DFT results

r2SCAN run on corundum (aluminum oxide), Al-site Mo (MoAl), total magnetization (μB): 2 for q = -1, 1 for q = -2 (remark: from an extrapolated curve; such barriers missed their lab check, and real ones can be far lower) finished: Marcus barrier height for electron trapping at the defect with charge -1 = 0.24 eV
ωB97X-D3(BJ) run on TS of the protolysis Ta(CH3O)2Br3(g) + CH3OH(g) → Ta(CH3O)3Br2(g) + HBr(g), on the S = 0 spin surface finished: absolute value of the imaginary frequency = 352 cm^-1, Hirshfeld partial charge summed over the first reactant's atoms = 0.00 e
HSE06 on r2SCAN geometries run on amorphous InGaZnO4 with a low mass density of 4.75 g cm⁻³, In atom (bonded to 5 O; 3.76 Å from the defect) at two interstitial H from a split H2 (charge 0; as one H on metal and a hydroxyl; the metals nearest to either H are Zn at 1.9 Å, In at 1.9 Å, Ga at 2.4 Å, In at 2.5 Å and Zn at 3.2 Å) (remark: such values missed their lab check, which had only other elements; a learned potential made the glass) finished: C_Q (e²qQ/h) of ¹¹⁵In = -186 MHz
r2SCAN run on zinc(II) oxide (ZnO), Zn-site Re (ReZn), total magnetization (μB): 2 for q = +3, 3 for q = +2 (remark: from an extrapolated curve; such values missed their lab check) finished: lattice relaxation energy in charge state +2, starting from the relaxed structure of charge state +3 = 0.92 eV, S (q = +2, from the q = +3 geometry) = 39
r2SCAN+rVV10//rev-vdW-DF2 run on the reaction N2H4* → 2 NH2* on Rh(111) precovered with 1.9 (EtCp) per nm², 1.57 nm² cell (remark: the same calculation in rev-vdW-DF2 missed its lab check on clean surfaces' barriers; any barrier to entering the layer is left out; the slab's lower magnetic state isn't used) finished: apparent activation energy relative to the gas-phase reactant = -0.77 eV
RPBE on r2SCAN geometries run on substitutional Ti on the Ni site in amorphous Ni50Ta50, unweighted average over sites (remark: not checked against measurements; a learned potential made the glass; only 2 sites gave a value) finished: substitutional defect formation energy (bulk Ti and bulk Ni reservoirs) = 0.52 eV
DD-r2SCAN run on ordered Hf0.5Zr0.5O2 (Pc), complex of Zr-site Y and an O vacancy (YZr–VO), on the O sublattice with 1 Hf and 2 Zr neighbours, average bond length 2.11 Å, total magnetization 1 μB for q = 0 and 0 μB for q = -1, in a metastable structure at q = -1 (remark: the pair isn't bound at some charges; such values missed their lab check) finished: lattice relaxation energy in charge state 0, starting from the relaxed structure of charge state -1 = 0.93 eV, S (q = 0, from the q = -1 geometry) = 24, ħΩ (charge 0, 0/-1 configuration coordinate) = 32 meV, lattice relaxation energy in charge state -1, starting from the relaxed structure of charge state 0 = 0.88 eV, S (q = -1, from the q = 0 geometry) = 23, ħΩ (charge -1, 0/-1 configuration coordinate) = 31 meV
PBEsol on HSE06 geometries run on rutile stannic oxide (P42/mnm), Sn-site W (WSn), charge +1, spin 1/2, about D2h symmetry, nucleus: O with 1 W at 1.95 Å and 2 Sn at 2.15 Å, 1.95 Å from the atom with the most spin, mean of 2 alike (remark: sensitive to the k-mesh) finished: isotropic ¹⁷O hyperfine constant A_iso = 0.80 MHz, ¹⁷O anisotropic HFCC A_aniso (A∥ = A_iso + 2A_aniso) = 1.23 MHz, ¹⁷O nuclear quadrupole coupling e²Qq/h = 3.71 MHz, spin density integrated over the atom's Voronoi cell = -0.002 electrons
r2SCAN run on pristine MgO(100), one impact of a neutral 50 eV Ar atom, normal incidence, aimed 0.1 Å from the highest atom (O), path passing 0.09 Å from O at the top and 0.10 Å from Mg 2.1 Å below the top, slab at 0 K, at peak force on the projectile (remark: not checked against measurements; one trajectory, not a mean) finished: potential energy referenced to the undisturbed surface and a distant projectile = 17.80 eV
ωB97M-V/SMD//B3LYP-D4 run on HF2⁻-mediated Si–O bond scission in the SiO2 model cluster Si(OH)2F-OSi(OH)3 in water, plus 2 explicit H2O, etchant conc. 1 M, proceeding associatively on a path other than the lowest found (remark: this method missed its lab check) finished: ΔG‡(25 °C, largest rise from reactants or any earlier minimum) = 45.5 kJ/mol
BEEF-vdW on rev-vdW-DF2 geometries run on bare Co(0001), ordered monolayer of the phosphonic acid C18H39O3P (R-PO(OH)2 → RPO3* + H2, R = octadecyl), 3.81 molecules per nm², 1 per cell (remark: not checked against measurements; uncertain by about 0.2 μB) finished: change in the ferromagnetic slab's spin magnetic moment on monolayer formation = 0.3 μB per molecule
r2SCAN run on Ca/Hf co-doped rocksalt Al0.75Sc0.25N with 4.17% Ca and 4.17% Hf on the cation sites, σ = 0, single SQS configuration, Al32Sc12Hf2Ca2N48 (remark: the same calculation in HSE06 missed its lab check) finished: theoretical bandgap (counting any defect levels) = 1.66 eV
HSE06 run on rhombohedral YOF (R-3m), interstitial Au finished: nearest-neighbor Au-O distance (charge state +4) = 2.02 angstrom, nearest-neighbor Au-O distance (charge state +3) = 2.01 angstrom, nearest-neighbor Au-O distance (charge state +1) = 2.06 angstrom
r2SCAN run on near-interface Si vacancy with 3 added H in an amorphous SiO2/amorphous InGaZnO4 stack, 1.8 angstroms inside the SiO2 (amorphous) from interface 1 (remark: one site in one model; shallow levels aren't counted; includes a wider rearrangement of the stack) finished: energetically favored charge state with the Fermi level at the top of the valence band of amorphous InGaZnO4 = 3 e, thermodynamically stable charge state for E_F at the a-InGaZnO4 CBM = -1 e
r2SCAN run on amorphous In-Ga-Zn-O (In:Ga:Zn = 10:1:1), In atom (bonded to 5 O; to 6 O without the defect; 2.66 Å from the defect) at interstitial H (charge +1; as a hydroxyl; nearest metals In at 2.7 Å, In at 2.7 Å, In at 2.9 Å, Zn at 3.1 Å and In at 3.1 Å) (remark: such values missed their lab check, which had only other elements; a learned potential made the glass) finished: C_Q (e²qQ/h) of ¹¹⁵In = 238 MHz, quadrupolar asymmetry parameter η_Q = 0.19
transition-state theory on rev-vdW-DF2//r2SCAN+rVV10 run on clean zb ZnS(110) slab, etch step CF3I(g) → CF3 (on 1 S) + I (on 1 Zn) (CF3I breaking its C-I bond), in-plane supercell area: 1.22 nm2 (remark: not checked against measurements) finished: log10 of the gas-surface reaction rate per open site in s⁻¹ at 1 Torr and 25 °C, gas phase as the initial state = -21.5, log10 of the gas-surface reaction rate per open site in s⁻¹ at 1 Torr and 250 °C, gas phase as the initial state = -11.6, log10 of the gas-surface reaction rate per open site in s⁻¹ at 1 Torr and 600 °C, gas phase as the initial state = -6.2, base-10 logarithm of the forward rate constant in s⁻¹ at 25 °C, with the adsorbed state as the initial state = -17.7, base-10 logarithm of the forward rate constant in s⁻¹ at 250 °C, with the adsorbed state as the initial state = -4.7, base-10 logarithm of the forward rate constant in s⁻¹ at 600 °C, with the adsorbed state as the initial state = 2.2
LC-ωPBE-D3(BJ)/SMD//B3LYP-D4 run on HF2⁻-mediated Ti–O bond scission in the TiO2 model cluster Ti(OH)F2-OTi(OH)3 in water, 3 additional explicit waters, etchant concentration 1 mol/L, via initial coordination of the entering group to the metal (remark: this method missed its lab check; the change with temperature is unreliable; the metal has fewer neighbors than in many solids, so may react far more easily than its film; the metal may hold too few waters; ωB97M-V's barriers on metals are below measured ones; forms with a further bridge, which can be much lower, were left out) finished: log10 of the reaction rate per bond in 1/s from the Eyring equation at 80 °C with 1 M etchant = 3.8
r2SCAN+rVV10 run on a-LaAlO3, one H2O molecule, TS geometry at one supercell's bottleneck, centred 1.14 Å from the nearest atom of the empty host, with a closest H–O contact of 1.40 Å (remark: a learned potential made the glass; bonds of the glass change; for the intact gas, which may also react with the glass; the gas reacts beyond the saddle; one of the path's saddles is unconfirmed, so the barrier may be too low; a lower path may be missing) finished: QTAIM charge of the molecule = -0.16 e, maximum intramolecular bond length d_max = 1.038 angstrom, maximum displacement magnitude among the glass matrix atoms = 1.23 angstrom, glass-network distortion energy ΔE_dist = 2.48 eV
optB88-vdW//rev-vdW-DF2 run on reaction 3 Al(CH3CH(CH2)CH3)3(g) + Zr(N(CH3)2)3Cp(g) → ZrAl3(s) + 7/6 CH3CH(CH3)CH3(g) + 47/6 CH3C(CH2)CH3(g) + 3 CH3NCH2(g) + 5/3 CH3CCH(g) + 4 H2(g) (remark: this method missed its lab check, putting depositions too far uphill) finished: ΔE_el for the reaction = 11.38 eV, Δ_rG at 200 °C, p_i = 1 bar for every gas = 0.06 eV, Δ_rG at 300 °C, p_i = 1 bar for every gas = -1.98 eV, Δ_rG at 400 °C, p_i = 1 bar for every gas = -4.03 eV
ωB97M-V/SMD//B3LYP-D4 run on cleavage of the Si–N bond of the silicon nitride cluster model Si(NHSiH3)F2-NHSiH3 by HF in aqueous solution, associative pathway, 3 additional explicit waters, etchant concentration 1 mol/L (remark: this method missed its lab check) finished: G_rel of the 3rd TS (Si-O bond-forming step, T = 25 °C, zero at separated reactants) = 9.1 kJ/mol, G(INT3, adduct) − G(separated reactants) at 25 °C = -7.0 kJ/mol
r2SCAN on HSE06 geometries run on monoclinic zirconium dioxide (P21/c), complex of Zr-site Ge and Zr-site Nb (GeZr–NbZr), charge -2, spin 1/2, about C1 symmetry, nucleus: Nb with 7 O at 2.00 to 2.28 Å, part of the defect and with the most spin (remark: transition-metal guests' couplings missed their lab check; the orbital term is left out, and may be large; in a test radical the isotropic part was over 25% off the all-electron value) finished: anisotropic hyperfine constant b of ⁹³Nb (A∥ = a + 2b) = -84.2 MHz
RPBE ΔSCF on r2SCAN+rVV10 geometries run on adsorbate-free W(110), surface W atom (bonded to 10 W, and to C of the adsorbate; level with the adsorbate-free surface's top heavy atom; one of 3 alike) beside the adsorbed product of the step AlMe* → Al* + Me* (earlier: AlMe3 monomer dissociates at its bond to Me, then the fragment gives Me to the face), θ = 0.88 nm⁻² (remark: its lab check passed, but had no case like this; the product may have lower forms) finished: binding energy of the W 4f7/2 photoemission line (zero at the Fermi level, calibrated using one measured line) = 31.20 eV, W 4f7/2 BE shift from the substrate signal = -0.20 eV
r2SCAN-D4//ωB97X-D3(BJ) run on gas-phase dissociative ionization e⁻ + LaCp2(SH) → LaCp(SH) + Cp⁺ + 2 e⁻ (remark: not checked against measurements) finished: reaction threshold energy from thermochemistry at 0 K = 12.38 eV
r2SCAN-D4//ωB97X-D3(BJ) (ωB97X-V for some structures) run on gas-phase protolysis Ni(dmap)2 + CH3OH → Ni(CH3O)(dmap) + Hdmap, Hdmap: 1-dimethylamino-2-propanol, dmap: 1-dimethylamino-2-propoxide (remark: the same calculation in ωB97M-V missed its lab check on activation energies; the saddle lies below the separated products; spin-contaminated) finished: activation enthalpy at 298 K relative to the separated reactants on the singlet surface = 17.2 kJ/mol
harmonic transition-state theory on rev-vdW-DF2 run on fluorine-assisted abstraction N2H4* + F* → NH2NH* + HF* on Ru(0001) precovered with 11.8 F per nm², periodic surface cell of 1.02 square nanometres (remark: this method missed its lab check on clean surfaces' barriers) finished: log10 of the forward reaction rate per site in s⁻¹ at unit coverages and 200 °C = 2.4, log10 of the forward reaction rate per site in s⁻¹ at unit coverages and 300 °C = 4.3, log10 of the forward reaction rate per site in s⁻¹ at unit coverages and 400 °C = 5.6
transition-state theory with Eckart tunneling on PW6B95-D3(BJ)//ωB97X-D3(BJ) run on the gas-phase oxidative addition RhCl(CO)2 + H2S → RhH(SH)Cl(CO)2 (remark: the same calculation in ωB97M-V missed its lab check on rates; overstated, as the saddle lies below the reactants; may be far slower at low pressure) finished: log₁₀ of the second-order rate constant (cm³ molecule⁻¹ s⁻¹) in the infinite-pressure limit at 100 °C = -10.7, log₁₀ of the second-order rate constant (cm³ molecule⁻¹ s⁻¹) in the infinite-pressure limit at 200 °C = -11.3, log₁₀ of the second-order rate constant (cm³ molecule⁻¹ s⁻¹) in the infinite-pressure limit at 300 °C = -11.7, log₁₀ of the second-order rate constant (cm³ molecule⁻¹ s⁻¹) in the infinite-pressure limit at 400 °C = -12.0
r2SCAN run on amorphous In-Zn oxide (In:Zn = 1:2), O atom (bonded to 3 In and 1 Zn; to 4 In without the defect; 2.86 Å from the defect) at interstitial H (charge +1; as a hydroxyl; nearest metals Zn at 2.3 Å, In at 2.7 Å, Zn at 2.8 Å, In at 2.9 Å and Zn at 3.0 Å) (remark: not checked against measurements; a learned potential made the glass; includes a lasting rearrangement of the glass; without the cell's charged background, about 0.2 eV higher per unit of positive charge; with the core hole its sign may differ) finished: O 1s binding energy shift without final-state effects, relative to the O average in the defect-free film = 0.04 eV, initial-state chemical shift of the O 1s XPS binding energy from the same atom's defect-free value = -0.07 eV
r2SCAN run on amorphous In-Zn oxide (In:Zn = 1:1), O atom (bonded to 1 In and 2 Zn at 1.93 to 2.07 Å), defect-free, quenched sample 7 (remark: such values missed their lab check; a learned potential made the glass) finished: C_Q(¹⁷O) = 5.27 MHz, quadrupolar asymmetry parameter η_Q = 0.70
rev-vdW-DF2 run on reaction Cu(hfac)(vtms)(g) + 21/16 O2(g) → Cu(s) + vtms(g) + 5/4 CF4(g) + 7/8 CO2(g) + 23/8 CO(g) + HF(g), hfac: hexafluoroacetylacetonate, vtms: vinyltrimethylsilane, SiC5H12 (remark: this method missed its lab check, putting depositions too far uphill) finished: ΔE_el for the reaction = -3.36 eV, Δ_rG at 200 °C, p_i = 1 bar for every gas = -7.18 eV, Δ_rG at 300 °C, p_i = 1 bar for every gas = -7.91 eV, Δ_rG at 400 °C, p_i = 1 bar for every gas = -8.64 eV
r2SCAN+rVV10 run on (La, Li) co-doped BaZrO3 perovskite (1 La and 1 Li on Ba sites per 8 f.u.), lowest-energy configuration found, zero stress, space group Pm (remark: not checked against measurements) finished: average Ba bond length = 2.908 angstrom, smallest nearest-neighbor distance around Ba = 2.693 angstrom, Ba effective coordination number = 11.0, maximum deviation of barium from its ideal crystallographic position = 0.11 angstrom, average Li bond length = 2.001 angstrom, smallest nearest-neighbor distance around Li = 1.964 angstrom
PBEsol ΔSCF on HSE06 geometries run on amorphous ZrO2/amorphous Al2O3 heterostructure, O atom (bonded to 3 Zr at 2.02 to 2.65 Å; 5.3 Å from the defect's centre; 5.2 Å into the amorphous ZrO2 from the other interface) at an O vacancy (charge +2; 1.8 Å into the amorphous ZrO2 from the interface) in a stack (remark: atoms' shifts narrowly missed their lab check; one small model of the interface; includes a wider rearrangement of the stack) finished: O 1s chemical shift from the average binding energy in the bulk-like region of the amorphous ZrO2 in the absence of the defect = 0.16 eV, O 1s ΔBE (initial-state part, ref. mean BE inside a-ZrO2 without the defect) = 0.25 eV, ΔBE(O 1s), final-state component, w.r.t. avg. BE inside defect-free a-ZrO2 = -0.09 eV
r2SCAN + T-matrix and Boltzmann transport run on cubic indium(III) oxide, O-site Si (SiO), charge state +4, off-site Si (interstitial–vacancy-like), free-carrier scattering neglected, defect concentration 1×10²⁰ cm⁻³ (remark: this method missed its lab check on dopants that give free carriers; the defect's scattering is probably a little low) finished: mean phonon scattering rate at 0.5 THz due solely to defect-induced IFC changes = 1.4 ns⁻¹, mean phonon scattering rate at 1 THz due solely to defect-induced IFC changes = 35 ns⁻¹, mean phonon scattering rate at 1.5 THz due solely to defect-induced IFC changes = 300 ns⁻¹, mean phonon scattering rate at 2 THz due solely to defect-induced IFC changes = 270 ns⁻¹, mean phonon scattering rate at 3 THz due solely to defect-induced IFC changes = 210 ns⁻¹, mean phonon scattering rate at 4 THz due solely to defect-induced IFC changes = 180 ns⁻¹